DFT results

Within HSE06, Sc2GaAlN4 in P4/mmm (at 1.5 GPa) is found to have an atomic volume of 10 Å³/atom.

Within r²SCAN, HgMnSeTe in P3m1 (remark: not the ground state) is found to have a magnetic moment of 1.2 Bohr magnetons per atom.

CoNi2Ga in P4/mmm (-2% uniaxial strain along [001]) was studied in OFR2, where its atomic volume equals 11 Å³/atom.

Within PBEsol, AgHg$_2$InSe$_4$ in I$\bar{4}$2m, tetragonal (-1% biaxial strain in the (001) plane) (remark: without LO-TO splitting) is found to have a top zone-centre optical mode of 200 1/cm.

Within r²SCAN, V2TiSiC4 in P3m1 (+1.5% uniaxial strain along [0001]) is found to have an atomic volume of 12 Å³/atom.

NbReMo2Se8 in Pmm2 (+3% biaxial strain in the (010) plane) was studied in HSE06, where its density of states N(E) averaged over approximately E$_F$ ± 0.4 eV equals 0.266 states/eV per atom.

TaTi$_2$Mo$_9$ in Immm, orthorhombic was studied in BEEF-vdW, where its formation enthalpy equals -0.1 eV/atom.

Within MS1, Ba$_4$BiTeSBr in I$\bar{4}$m2, tetragonal is found to have an atomic volume of 41 Å³/atom.